First-principles data

DFT (LDA) run on CoRu3Si8 in Pm-3m (remark: doubtful: the cell and its end members may not have kept one structure) finished: energy of mixing from CoSi2 and RuSi2 in the Fm-3m structure = -12.76 meV/atom